At the rSCAN level, GaAlP2 (P-4m2) (+1.5% uniaxial strain along [100]) shows an energy relative to the unstrained cell of 2.594 meV/atom and a uniaxial stress, positive in tension of 2.147 GPa.
According to GFN1-xTB (tight binding), trigonal Ge3C (P3m1, trigonal) has a lowest optical phonon at the zone centre (negative if imaginary) of 42.76 cm⁻¹.
At the DFT-LDA level, CdZnTe2 (R3m) shows a lowest optical phonon at the zone centre (negative if imaginary) of 33.90 cm⁻¹.
According to PW91, hexagonal CuY2SnS6 (P-6m2, hexagonal) has a calculated band gap of 0.00 eV.